First-principles data

| Crystal | Symmetry | System | Method | Remark | Highest power factor normalised by the relaxation time at room temperature [×10¹⁰ W/(m K² s)] | Highest power factor normalised by the relaxation time at 600 K [×10¹⁰ W/(m K² s)] | Highest power factor normalised by the relaxation time at 900 K [×10¹⁰ W/(m K² s)] |
|---|---|---|---|---|---|---|---|
| Cs3VO8C | Cm, monoclinic | conduction electrons | r²SCAN with spin–orbit coupling | The electrons are so heavy that they may hop rather than move in bands, which the calculation assumes | 3.4 | 2.6 | 2.0 |